Simulation summary

At the RPBE level, Ag at the Σ3 (111)[1-10] symmetric tilt grain boundary in bcc Mo (1.45 solute atoms per nm²) (remark: the same calculation in r2SCAN missed its lab check) shows a segregation energy from its most stable site in bulk Mo (negative if bound) (most stable site) of -1.21 eV.